First-principles data

r2SCAN meta-GGA gives F on O's site next to Si on In's site in bixbyite In2O3 [Ia-3] (charge +2, on the In site with 6 O at 2.13 to 2.23 Å) (remark: such values missed their lab check) an initial-state O 1s core-level binding energy shift relative to the pristine crystal for an atom 3.4 Å from the defect center of 0.86 eV, an initial-state O 1s core-level binding energy shift relative to the pristine crystal for an atom 3.5 Å from the defect center of 0.81 eV, an initial-state O 1s core-level binding energy shift relative to the pristine crystal for an atom 3.8 Å from the defect center of 0.52 eV, an initial-state O 1s core-level binding energy shift relative to the pristine crystal for an atom 4.0 Å from the defect center of 0.58 eV and an initial-state O 1s core-level binding energy shift relative to the pristine crystal for an atom 4.1 Å from the defect center of 0.51 eV.

ωB97M-V//ωB97X-D3(BJ) predicts that the gas-phase dissociation AsCl2(NEt2)⁺ → AsCl(NEt2)⁺ + Cl (remark: not checked against measurements; the ion is at best metastable) has a D(0 K) of 1.74 eV.

LAK + Boltzmann transport with a constant mean free path predicts that Mg₂Rh₅GeB₂ [P4/mbm] (DFT-r2SCAN optimised crystal structure) (remark: the same calculation in r2SCAN missed its lab check) has a low-field ordinary Hall constant at 295 K for a field applied along the a direction (positive if hole-like) of 11.2 ×10⁻¹⁰ m³/C, a low-field ordinary RH (295 K, H ∥ c) of 9.49 ×10⁻¹⁰ m³/C and a directional mean of the ordinary Hall coefficient for ωcτ ≪ 1 at 295 K (RH < 0 for electrons) of 10.6 ×10⁻¹⁰ m³/C.

r2SCAN ΔSCF predicts that an In atom (with a share of the trapped electrons; neighbours O at 2.05, 2.14, 2.15 and 2.37 Å; nearest metal In at 2.82 Å; 5.1 Å from the defect) at interstitial H (charge -1; as a hydroxyl; nearest metals Zn at 2.3 Å, In at 2.4 Å, In at 2.7 Å, In at 2.8 Å and In at 3.0 Å) in amorphous In-Ga-Zn oxide (In:Ga:Zn = 3:1:2) (remark: not checked against measurements; a learned potential made the glass; metals trap two of the electrons, and in HSE06 such forms are almost never as stable as charge +1; includes a lasting rearrangement of the glass; without the cell's charged background, about 0.2 eV higher per unit of positive charge) has an In 3d binding energy relative to the average for indium in the defect-free film of -0.32 eV.

LDA on r2SCAN+rVV10 geometries predicts that FE BaTiO₃ (tetragonal, P4mm, (001) orientation) between the O-terminated (110) faces of two RuO₂ electrodes shorted together (11 cation planes thick, ending in TiO2, rutile RuO2 strained to fit the film, abrupt single-domain model) (remark: the same calculation in r2SCAN+rVV10 missed its lab check; sensitive to spin; includes any change in the interface's bonding) has an n-type Schottky barrier for P away from the electrode relative to P toward it of 0.04 eV.

DD-PBE0 on r2SCAN geometries gives Al interstitial in a-MgSiO₃ (q = +3, EF = Eg/2 above the VBM, average of the lowest-energy sites of all cells) (remark: not checked against measurements; a learned potential made the glass) a solution energy relative to a free aluminum atom of -7.41 eV.

r2SCAN meta-GGA predicts that polar orthorhombic (Pca21) HfO2 with Gd on 6.25% of the cation sites, Ti on 3.12% of the cation sites and compensating vacancies on 1.56% of the O sites (stress-free, one quasi-random Hf29Gd2TiO63 cell, single domain, axis 1 the long one and 3 along the polarization as counted from fluorite) (remark: not checked against measurements) has an elastic modulus C11 of 348 GPa, an elastic modulus C22 of 391 GPa, an elastic modulus C33 of 395 GPa, an elastic modulus C23 of 129 GPa, an elastic modulus C13 of 107 GPa and an elastic modulus C12 of 135 GPa.

ωB97M-V//ωB97X-D3(BJ) gives the gas-phase silylation reaction WF₆ + SiH₂Cl₂ → W(SiHCl₂)F₅ + HF (remark: not checked against measurements) a ΔH‡ (298 K, singlet path, vs. separated reactants) of 214.2 kJ/mol.

r2SCAN+rVV10//rev-vdW-DF2 predicts that the reaction Ti(N(CH3)2)2Cl* → Ti(N(CH3)2)2* + Cl* on Al-terminated γ-TiAl(110) (remark: this method puts whole depositions too far uphill; the energy of spin polarization is rev-vdW-DF2's; the slab's lower magnetic state isn't used) has a reaction energy for separately adsorbed reactants and products of 0.55 eV.

RPBE//rev-vdW-DF2 gives the surface reaction Ta(NH)Br₅* → TaBr₅* + NH* on the N termination of ε-phase TaN(101̄1) (remark: only an estimate, as no saddle converged; a reactant or product has no intact minimum; further bonds break past the saddle) a transition-state energy relative to the adsorbed reactant of 0.53 eV.

r2SCAN meta-GGA predicts that a Ga atom (bonded to 4 O; 3.11 Å from the defect) at an O vacancy holding one H (charge +1; as H on metal; the missing O was bonded to 3 Ga; nearest metals Ga at 1.9 Å, Ga at 2.1 Å, Ga at 2.3 Å, In at 3.0 Å and Ga at 3.4 Å) in In-Ga-O in the amorphous phase (In:Ga at. ratio 1:5) (remark: such values missed their lab check; a learned potential made the glass) has a ⁷¹Ga NMR quadrupolar coupling parameter C_Q of 12.2 MHz and an EFG asymmetry parameter η of 0.51.

ωB97M-V/SMD//B3LYP-D4 with 12 explicit outer waters plus a DLPNO-CCSD(T) correction found without them predicts that the aqueous equilibrium [TiO(H2O)5]²⁺ + Cl⁻ + H⁺ ⇌ [TiCl(OH)(H2O)4]²⁺ + H2O (remark: not checked against measurements, and ωB97M-V/SMD's mean absolute error on binding constants is 1.8 log units) has a log10 equilibrium constant (25 °C) of -7.3.